TM gives Al1 Sb1 Ti4 (space group C2/m) a density of electronic states g(E) within roughly 0.2 eV on either side of the Fermi level of 0.865 states/eV per atom.
SG4 gives BaZrSn2O7 (space group C2) an electron effective mass m* of 0.44 m₀.
WC predicts that Cd4 Hg1 Te5 (space group Cm) has an electron effective mass m* of 0.03 m₀.
HSE06 hybrid DFT gives a neutral N-on-C antisite (next to 4 Hf and 2 Zr) in HfZrCN (space group P4mm) (48-atom cell) a density of electronic states g(E) within roughly 0.4 eV on either side of the Fermi level of 0.199 states/eV per atom.
BEEF-vdW gives Co2Ni2GeSi3 (space group Fmm2) a net spin moment of 0.08 μB per atom.
r2SCAN meta-GGA gives the (10-10) Ge1 Mn1 Sc1 surface (space group P-62m) (22.6 Å film) a calculated energy band gap of 0.00 eV.
r2SCAN meta-GGA predicts that V_Sr⁰ in Ga3 Ge2 Pt1 Sr3 (space group P31m) (27-atom cell) has an average outward relaxation of the first-neighbor shell around the defect of -0.196 Å and a maximum atomic displacement in the host lattice of 1.049 Å.
optB86b-vdW gives Nb1 W7 (space group P4/mmm) a density of electronic states g(E) within roughly 0.4 eV on either side of the Fermi level of 0.419 states/eV per atom.
HSE06 hybrid DFT gives the (010) La2 Ni1 Sn4 surface (space group Amm2) (4.5 Å film) (remark: doubtful: it includes the strain energy of another functional's geometry) a surface energy per unit area of 1.05 J m-2.
PET-OMAD-S (machine-learned potential) gives Hf1 Pt2 Si2 Ta1 (space group Pmn21) an isotropic shear modulus μ (Hill approximation) of 85.92 GPa, a VRH-averaged elastic modulus E of 226.4 GPa, a highest zone-center phonon frequency of the computed cell of 400.1 1/cm, an energy of mixing ΔE_mix (reference states: HfPtSi and TaPtSi, both in space group Pnma) of -0.270 meV/atom, a Poisson's ratio νH in the Hill approximation of 0.317 and a longitudinal sound velocity vl (polycrystalline) of 4.693 km/s.
HSE06 hybrid DFT predicts that a neutral Pd interstitial in Sr2Ca6IrPd (space group Fm-3m) (30-atom cell, from the pure elements) (remark: doubtful: it includes the strain energy of another functional's geometry) has an E_form of -1.02 eV.
MACE-MPA-0 (machine-learned potential) gives the (100) Ag7 Au3 surface (space group C2/m) (14.4 Å film) a surface energy per unit area of 0.85 J m-2.